## reaction Hf(N(CH3)2)(NH2)* → Hf(HN(CH3)2)(NH)* on Hf/N-terminated HfN(100)
rev-vdW-DF2 results
remark: this method puts whole depositions too far uphill; the program warned about an electronic state
energy change of the surface reaction, each species adsorbed on its own: 1.18 eV

## Mo(OH)Cl2_ads → MoCl2_ads + OH_ads on Mo2N(001) (β phase, Mo/N surface termination)
optB88-vdW//rev-vdW-DF2 results
remark: the same calculation in rev-vdW-DF2 missed its lab check
activation barrier relative to the adsorbed reactant: 0.60 eV

## gas-phase dissociative ionization e⁻ + Ga(CH2Ph)Cl2 → Ga(CH2Ph)Cl + Cl⁺ + 2 e⁻
B2GP-PLYP-D3(BJ)//ωB97X-D3(BJ) results
remark: not checked against measurements
thermochemical threshold Eth(0 K): 17.16 eV

## Al(CH3CH(CH2)CH3)2(EtCp) adsorbed on Al/Ni-terminated NiAl(110)
detailed balance with unit sticking on rev-vdW-DF2 results
remark: this method missed its lab check on binding energies; some starts fell apart, so it may be short-lived
desorption rate constant at 200 °C, log10(k/s⁻¹): 6.2
desorption rate constant at 300 °C, log10(k/s⁻¹): 8.4
desorption rate constant at 400 °C, log10(k/s⁻¹): 10.0

## gas-phase reaction TeH(OH) → Te + H2O
r²SCAN-D4//PBE0-D3(BJ) results
remark: not checked against measurements; the products need a change of spin
ΔH^‡(298 K), single step: 158.7 kJ mol⁻¹

## a free-standing (111) film of 10 cation layers cut from monoclinic (P21/c) ZrO2, bare
r²SCAN+rVV10 results
remark: not checked against measurements
tensile (+) or compressive (−) surface stress along the cell's 7.33 Å axis: 4.51 N/m
in-plane surface stress normal to the 7.33 Å lattice vector (positive = tensile): 1.88 N/m
shear surface stress abs(f12) (axis 1 along the 7.33 Å lattice vector): 1.37 N/m

## gaseous WF2Cl2⁻, doublet, anion of: dichlorodifluorotungsten
PBE0-D3(BJ)//ωB97X-D3(BJ) results
Eel(quartet) − Eel(doublet): 0.01 eV

## bare (111) face of copper, reaction Ru(EtCp)2 → Ru(EtCp)* + EtCp* (Ru(EtCp)2 = bis(ethylcyclopentadienyl)ruthenium), 0.88 nm² cell
rev-vdW-DF2//r²SCAN+rVV10 results
remark: not checked against measurements
ΔE_rxn (separated reactants → adsorbed products): -0.23 eV

## amorphous In-Ga-Zn oxide (In:Ga:Zn = 1:3:2), In atom (neighbours O at 2.11, 2.15, 2.19, 2.20, 2.24 and 2.28 Å; nearest metal Ga at 3.01 Å), defect-free, quenched sample 5
HSE06 ΔSCF on r²SCAN geometries results
remark: not checked against measurements; a learned potential made the glass
In 3d core-level binding energy shift relative to the In average in the defect-free film: 0.07 eV

## vacancy-compensated Sr-doped Pca2₁ HfO2 (Sr on 6.25% of cation sites, vacancies on 3.12% of O sites) with the dopants filling adjacent cation planes normal to b in turn, stress-free, Hf30Sr2O62 cell, uniform polarization reversal with oxygen crossing the cation planes, through Pbcm
r²SCAN+rVV10 results
average anion displacement relative to the cations: 0.687 Å
anion effective charge Z_eff averaged over its displacement: -2.05 e

## InGaZnO4 (P2/m), Li on Zn's site next to Sn on In's site, with its cations ordered, in its lowest form at each charge
DFT-HSE06 results
remark: the pair may not be bound; the supercell may bias an open shell's anisotropy; not checked against measurements
∂E^f/∂ε_biax, (001) plane, tensile ε > 0, q = +2, EF = VBM: 158 meV/%
slope of defect formation energy vs. tensile strain, uniaxial stress along [100], charge +2, Fermi level at the valence band edge: 29 meV/%

## the gas-phase dissociative electron attachment e⁻ + [InH3]2 → InH3⁻ + InH3
ωB97M-V//ωB97X-D3(BJ) results
remark: not checked against measurements
thermochemical threshold Eth(0 K): 0.38 eV

## InH(NH3) + H⁻ channel of DEA to gaseous InH2(NH3)
ωB97M-V//ωB97X-D3(BJ) results
remark: not checked against measurements
thermochemical threshold Eth(0 K): 0.91 eV

## C at the asymmetric 33.6° grain boundary (-2 -13 5)/(-3 -3 2) (Σ33) in bcc Mo, lowest arrangement found, 2.86 solute atoms per nm²
DFT-PBEsol results
remark: not checked against measurements; a lower structure may exist
ΔE_seg averaged per solute atom, reference most stable site in bulk Mo (negative = bound): -2.31 eV

## Zr4Al3 (P6/mmm)
r²SCAN + SOC + Boltzmann transport results
remark: the same calculation in r2SCAN missed its lab check
phonon-limited electrical resistivity along a at 673 K: 72.8 μΩ·cm
ρc(673 K), phonon-limited: 37.1 μΩ·cm
ρph,avg at 673 K (average over directions): 55.1 μΩ·cm

## cluster of 3 Ru atoms on the clean Ti termination of TiN(111), lowest flat-lying form
DFT-PBEsol results
remark: includes a change of the slab's own moment; the slab's magnetism may be an artefact
r_min(Ru-Ru) within the cluster: 2.94 Å
shortest interatomic distance to Ti in the surface: 2.31 Å
Σq_Bader over the cluster atoms: -2.89 e
Hirshfeld net spin population N↑ − N↓ of the cluster: 0.0 μ_B
E_adh (vs. isolated cluster at its as-adsorbed geometry, positive if bound): 18.55 eV

## cubic InAs (indium monoarsenide) (F-43m), Bi substituting for As at the (110) antiphase boundary, after sliding sideways from the ideal structure, charge 0
PBEsol on r²SCAN geometries results
remark: not checked against measurements; the reference site may not be converged
segregation energy at the site closest to the fault plane (negative = bound): -0.215 eV

## amorphous In-Ga oxide (In:Ga = 1:5), In atom (bonded to 6 O; 3.51 Å from the defect) at an O vacancy holding one H (charge -1; as H on metal; the missing O was bonded to 1 In and 3 Ga; nearest metals Ga at 1.5 Å, Ga at 2.1 Å, Ga at 2.1 Å, In at 2.3 Å and In at 3.5 Å)
DFT-r2SCAN results
remark: such values missed their lab check, which had only other elements; a learned potential made the glass; metals trap two of the electrons, and in HSE06 such forms are almost never as stable as charge +1; the sign means little, as η is near 1
C_Q(¹¹⁵In): -147 MHz
EFG tensor asymmetry: 0.91

## one Ni atom adsorbed on 2% biaxially tensile-strained free-standing pristine monolayer 1H-WSe2, where it lands
r²SCAN+rVV10 results
electrons lost by Ni according to Bader charge analysis: -0.11 e
Hirshfeld magnetic moment of Ni: 0.00 μ_B
total spin magnetic moment: 0 μ_B
minimum Ni–Se separation: 2.29 Å
minimum Ni–W separation: 2.33 Å

## 4H-carborundum, chromium atom occupying a silicon lattice site, 4H polytype, charge -2, spin 2, on the quasi-cubic site of Si, about C3v symmetry, nucleus: Si with 4 C at 1.83 to 1.92 Å, 3.09 Å from the atom with the most spin, mean of 3 alike
DFT-HSE06 results
remark: the isotropic part lacks core polarization
smallest-magnitude principal value of the ²⁹Si hyperfine tensor: -8.93 MHz
²⁹Si hyperfine parameter A2 (principal values ordered by magnitude): -9.16 MHz
largest-magnitude principal component of A(²⁹Si): -10.4 MHz

## anatase TiO2 with 2 Er for Ti and 1 O vacancy in 8 formula units, lowest arrangement found, stress-free, space group P1, the ideal anatase cell's axes a ≤ b, single domain at 0 K and fixed strain
DFT (LDA) results
remark: the same calculation in r2SCAN+rVV10 missed its lab check; the anatase cell is probably only metastable; the anatase cell is partly reconstructed
smallest eigenvalue of the static dielectric tensor: 14.4
intermediate principal value of the static permittivity tensor: 20.7
static dielectric constant εs (largest principal component): 22.5

## gaseous NbH, name: niobium monohydride
ωB97M-V//ωB97X-D3(BJ) results
multiplicity of the electronic ground state: 5

## F⁻-assisted hydrolysis of the Si–O bond in SiF3-OSiH3 (SiO2 cluster model) in aqueous solution, 3 further explicit waters, etchant at 1 mol/L, associative path
ωB97M-V/SMD//B3LYP-D4 results
remark: this method missed its lab check; the change with temperature is unreliable
maximum Gibbs energy rise from the reactants or any minimum to a later transition state at 80 °C: 59.8 kJ mol⁻¹
log10 of the pseudo-first-order Eyring rate constant per bond in s⁻¹ at 80 °C and 1 mol/L etchant: 4.0

## intermediate formed when WCl6 undergoes gas-phase ligand exchange with AlI3 to yield WCl5I and AlClI2, singlet, with both the old and the new bonds, off the path
ωB97X-D3(BJ) results
d(W–Cl) for the bond broken by the reaction: 2.69 Å
bond order (Mayer) of the W–Cl bond broken on going from reactants to products: 0.50
d(Al–I) for the bond broken by the reaction: 2.57 Å
bond order (Mayer) of the Al–I bond broken on going from reactants to products: 0.75
r_W–I (bond formed during the reaction): 2.89 Å
W-I Mayer bond order (bond formed by the reaction): 0.72